{"compound": "V_O complex with 2 N replacing 2 neighboring O, near the a-Al2O3/a-SiO2 interface", "system": "1.2 Å into the amorphous Al2O3 from interface 1", "method": "hybrid DFT (HSE06)", "remark": "one site in one model; the glass itself may hold the carrier; includes a wider rearrangement of the stack; an unsure charge correction; this method missed its lab check", "(-2/-4) charge transition level above the VBM of amorphous Al2O3 [eV]": 4.87}